Computed values

crystal & space group & functional & remark & calculated band gap on the k-point mesh, which may exceed the true gap (0 if below 0.1 eV) [eV] \\
\hline
Sr$_{2}$MnVO$_{5}$ & #46 & r2SCAN meta-GGA & - & 0.00 \\
V2Fe2O3F9 & P1 & PBE+U & - & 1.21 \\
LiCa$_{2}$Fe$_{2}$ & #15 & DFT (PBE) & - & 0.00 \\
Ni$_{3}$PO$_{4}$F$_{3}$ & #146 & PBE+U & - & 3.84 \\
Rb2TaVO6 & C2/m & r2SCAN meta-GGA & - & 2.03 \\
Y$_{3}$Mn$_{2}$Sb$_{3}$O$_{14}$ & #166 & PBE+U & - & 1.18 \\
EuSr2I6 & C2/c & PBE+U & - & 3.56 \\
LuNiGa & #62 & DFT (PBE) & - & 0.00 \\
AgTi$_{2}$MnF$_{10}$ & #70 & PBE+U & - & 0.00 \\
β-FeB$_{4}$O$_{7}$ & - & r2SCAN meta-GGA & - & 0.87 \\
CaYMn$_{2}$O$_{6}$ & #31 & r2SCAN meta-GGA & - & 0.00 \\
Er$_{3}$Ni$_{6}$Ga$_{2}$ & #229 & DFT (PBE) & 4f levels left out & 0.00 \\
Mn$_{4}$CrSbO$_{8}$ & #5 & PBE+U & - & 0.55 \\
V2Al3C4 & P63/mmc & DFT (PBE) & - & 0.00 \\
Eu$_{3}$VB$_{7}$ & #63 & PBE+U & - & 0.00 \\
CsNiFeF6 & Imma & r2SCAN meta-GGA & - & 1.22 \\
SnFeLa3O8 & Cmcm & PBE+U & - & 1.68 \\
EuSb2Nb2O9 & Cmc2_1 & PBE+U & - & 0.58 \\
Eu2RuSi3 & P6/mmm & PBE+U & - & 0.00 \\
CuCrF$_{5}$ & #62 & PBE+U & - & 1.08 \\
Sr2CrOF6 & Cc & PBE+U & - & 0.69 \\
Zr9Co2As4 & P4/mbm & DFT (PBE) & - & 0.00 \\
NaFeS2O8 & P-3m1 & PBE+U & - & 1.87 \\
FeAs2F12 & I-42d & PBE+U & - & 3.00 \\